## beta-Ge3N4 (space group P63/m), (0001) surface, 4.7 Å film
GGA-PBE results
ionization potential: 6.11 eV